Simulation summary

## Mg2HfO4 in C2/m, (100) surface, 5.3 Å film
rev-vdW-DF2 results
valence band maximum below the vacuum level: 6.29 eV

## chalcopyrite As2CdSi in I-42d
PBEsol results
hole effective mass mh* harmonically averaged over directions: 0.105 m_0
highest phonon frequency at q = 0 for the cell used in the calculation: 380.3 cm-1

## Li3Ni2O6Sb in C2/m, (010) surface, 4.5 Å thin film
HISS results
remark: doubtful: it includes the strain energy of another functional's geometry
specific surface energy: 1.43 J/m^2

## BeCdSe2 in I-42d
PET-OMat-S (machine-learned potential) results
Voigt–Reuss–Hill shear modulus: 29.62 GPa
E_VRH: 75.87 GPa
single-crystal elastic constant C11: 90.27 GPa
single-crystal elastic constant C12: 45.23 GPa
single-crystal elastic constant C13: 43.89 GPa
single-crystal elastic constant C33: 74.64 GPa

## As2BaIrRu in I-4m2, (100) surface, 4.1 Å thin film
r²SCAN results
electronic density of states near the Fermi level (within about 0.2 eV): 0.439 states/eV per atom

## MnC6N6H8O2 in C2/m, neutral Va_O center, simulation box of 46 atoms
rVV10 results
M_tot per cell: 10 Bohr magnetons
maximum site-projected spin moment: 4.287 Bohr magnetons

## SrRuFeO6 in P312
r²SCAN+rVV10 results
maximum site-projected spin moment: 2.487 Bohr magnetons

## ordered In0.2Al0.8Sb in I-4m2, (100) surface, 6.6 Å thin film
PBEsol results
specific surface energy: 0.62 J/m^2

## Cu3In in I4/mmm, (100) surface, 3.8 Å thin film
HSE06 results
remark: doubtful
electronic density of states near the Fermi level (within about 0.2 eV): 0.283 states/eV per atom

## CoGe2Ti in P4/nmm
PBEsol results
volume: 14.0 A^3/atom

## La2ZnTiO6 in P21/c, Hf substituting for La, 1 in 8
r²SCAN results
M_tot per cell: 1 Bohr magnetons
maximum site-projected spin moment: 0.625 Bohr magnetons

## CaF12SrTi2 in R-3m
r²SCAN+D3(BJ)-ATM results
static εr: 31.4

## Ag3Br6ClI2 in C2/m
PBEsol results
remark: doubtful: the gap is so narrow that the bands may be inverted
average electron effective mass: 0.23 m_0

## U2BiN2 in I4/mmm, (101) surface, 7.4 Å film
PBEsol results
specific surface energy: 1.39 J/m^2

## cinnabar HgTe, Mn_Hg center, 1-in-12 replacement
r²SCAN+rVV10 results
M_tot per cell: 5 Bohr magnetons
maximum site-projected spin moment: 4.498 Bohr magnetons

## Ag3AlZn3 in P6_3/m
PET-OMat-S (machine-learned potential) results
formation energy per atom: -0.06 eV per atom

## Ag3CuIn3 in P6_3/mmc, (10-10) surface, 14.4 Å thin film
r²SCAN+D3(BJ)-ATM results
electronic density of states near the Fermi level (within about 0.2 eV): 0.345 states/eV per atom

## As4BGa2In in R3m, (11-20) surface, 7.8 Å thin film
r²SCAN results
computed minimum direct band gap: 1.285 eV

## Cs2NaLi3As2 in Pm, Sr substituting for Na, 1 in 4
r²SCAN results
remark: doubtful: the moment doesn't fit the electron count, so bands are partly filled on this k-mesh
M_tot per cell: 0.750 Bohr magnetons
maximum site-projected spin moment: 0.061 Bohr magnetons

## LiCaAlN2 in P21/c, Ag substituting for Ca, 1 in 8
HSE06 results
computed largest gap near EF: 2.719 eV
computed highest occupied to lowest unoccupied eigenvalue gap: 0.691 eV
M_tot per cell: 1 Bohr magnetons
maximum site-projected spin moment: 0.236 Bohr magnetons

## CsKMg2Sb2 in P4mm, neutral Cu interstitial, 24-atom cell, from the pure elements
PET-OMat-S (machine-learned potential) results
E_f: 1.59 eV

## AgPd2Te4 in Fd-3m, Bi_Ag center, 1-in-8 replacement
HSE12s results
electronic density of states near the Fermi level (within about 0.4 eV): 0.471 states/eV per atom

## FeGa2Ru3 in P4/mmm, Cd_Ga center, 1-in-8 replacement
PBEsol results
electronic density of states near the Fermi level (within about 0.4 eV): 0.820 states/eV per atom
electron spin polarization in an energy window around EF: 0.38 %
M_tot per cell: 0.180 Bohr magnetons
maximum site-projected spin moment: 2.487 Bohr magnetons

## Au3In4Sn2 in I-4m2
r²SCAN+SOC results
computed band-gap energy: 0.00 eV